DFT results

Within r2SCAN+rVV10, the Mössbauer hyperfine parameters of 237Np in Cs3Ba2NpS6 in C2/m is found to have a Np isomer shift relative to NpAl2 of -19 mm/s.
Within r²SCAN, the Mössbauer hyperfine parameters of 237Np in In3NpCl6 in P21/c is found to have a Np isomer shift relative to NpAl2 of 30 mm/s.
Within r2SCAN+rVV10, the 237Np Mössbauer spectrum of Np3Te4 in I-43d is found to have a Np isomer shift relative to NpAl2 of 32 mm/s.
The Mössbauer hyperfine parameters of 237Np in Sr2CaNpO6 in P21/c was studied in r²SCAN, where its Np isomer shift relative to NpAl2 equals -63 mm/s.
Within r²SCAN, the Mössbauer hyperfine parameters of 237Np in NpBPO in Pmc21 is found to have a Np isomer shift relative to NpAl2 of 17 mm/s.
Within r²SCAN, the Mössbauer hyperfine parameters of 237Np in RbRhNp2S4 in Cmcm is found to have a Np isomer shift relative to NpAl2 of 16 mm/s.
The Mössbauer hyperfine parameters of 237Np in NpRh3 in Pm-3m was studied in r²SCAN, where its Np isomer shift relative to NpAl2 equals -32 mm/s.
The Mössbauer hyperfine parameters of 237Np in Li3NpV2Se6 in P-1 was studied in r²SCAN, where its Np isomer shift relative to NpAl2 equals 2 mm/s.
The 237Np Mössbauer spectrum of Np2Co2In in P4/mbm was studied in r²SCAN, where its Np isomer shift relative to NpAl2 equals -15 mm/s.
Within r²SCAN, the Mössbauer hyperfine parameters of 237Np in CsIn2NpI6 in R3 is found to have a Np isomer shift relative to NpAl2 of 29 mm/s.
Within r²SCAN, the 237Np Mössbauer spectrum of NpBe2Si2 in P4/nmm is found to have a Np isomer shift relative to NpAl2 of 13 mm/s.
Within r²SCAN, the Mössbauer hyperfine parameters of 237Np in CdNpF6 in Fm-3m is found to have a Np isomer shift relative to NpAl2 of -5 mm/s and a Np Mössbauer quadrupole coupling constant e²qQ of 0.00 mm/s.
Within r²SCAN, the Mössbauer hyperfine parameters of 237Np in TlCd2NpO6 in R3 is found to have a Np isomer shift relative to NpAl2 of -79 mm/s.
Within r²SCAN, the Mössbauer hyperfine parameters of 237Np in Cs3NpCl8 in Cc is found to have a Np isomer shift relative to NpAl2 of -21 mm/s.
Within r2SCAN+rVV10, the 237Np Mössbauer spectrum of Cs3Ac2NpSe6 in C2/m is found to have a Np isomer shift relative to NpAl2 of 25 mm/s.
The Mössbauer hyperfine parameters of 237Np in Rb3Pb2NpSe6 in C2/m was studied in r2SCAN+rVV10, where its Np isomer shift relative to NpAl2 equals -6 mm/s.
The Mössbauer hyperfine parameters of 237Np in Li3PaNp2Te6 in C2/m was studied in r2SCAN+rVV10, where its Np isomer shift relative to NpAl2 equals 24 mm/s.
The Mössbauer hyperfine parameters of 237Np in CsPdNpSe3 in Cmcm was studied in r2SCAN+rVV10, where its Np isomer shift relative to NpAl2 equals 3 mm/s.
Within r²SCAN, the Mössbauer hyperfine parameters of 237Np in K3NpO4(O2)2 in P21/c is found to have a Np isomer shift relative to NpAl2 of -73 mm/s.
The Mössbauer hyperfine parameters of 237Np in K2PtNp3O12 in R-3m was studied in r²SCAN, where its Np isomer shift relative to NpAl2 equals -61 mm/s.
The Mössbauer hyperfine parameters of 237Np in UNp2O6 in Immm was studied in r²SCAN, where its Np isomer shift relative to NpAl2 equals -2 mm/s.
The Mössbauer hyperfine parameters of 237Np in Tl4Sc3NpSe8 in R-3m was studied in r2SCAN+rVV10, where its Np isomer shift relative to NpAl2 equals 18 mm/s.
The Mössbauer hyperfine parameters of 237Np in Na2ScNpS4 in P2/m was studied in r²SCAN, where its Np isomer shift relative to NpAl2 equals 19 mm/s.
The Mössbauer hyperfine parameters of 237Np in CsNiNp2S4 in Cmcm was studied in r²SCAN, where its Np isomer shift relative to NpAl2 equals 21 mm/s.
Within r²SCAN, the Mössbauer hyperfine parameters of 237Np in Na3PaNp2S6 in C2/m is found to have a Np isomer shift relative to NpAl2 of 23 mm/s.
Within r2SCAN+rVV10, the Mössbauer hyperfine parameters of 237Np in Rb3Np2S7 in Cmmm is found to have a Np isomer shift relative to NpAl2 of -27 mm/s.
Within r²SCAN, the Mössbauer hyperfine parameters of 237Np in K2Cr2NpS6 in C2/m is found to have a Np isomer shift relative to NpAl2 of -5 mm/s.
The 237Np Mössbauer spectrum of Sc6NpO12 in R-3 was studied in r²SCAN, where its Np isomer shift relative to NpAl2 equals -64 mm/s.
Within r2SCAN+rVV10, the Mössbauer hyperfine parameters of 237Np in Tl4NpS4 in C2/m is found to have a Np isomer shift relative to NpAl2 of -3 mm/s.
Within r2SCAN+rVV10, the Mössbauer hyperfine parameters of 237Np in Rb4LaNp3Se8 in R-3m is found to have a Np isomer shift relative to NpAl2 of 25 mm/s.
The Mössbauer hyperfine parameters of 237Np in Rb3MnNp2Te6 in C2/m was studied in r2SCAN+rVV10, where its Np isomer shift relative to NpAl2 equals 15 mm/s.
Within r²SCAN, the Mössbauer hyperfine parameters of 237Np in Na4ScNp3S8 in R-3m is found to have a Np isomer shift relative to NpAl2 of 20 mm/s.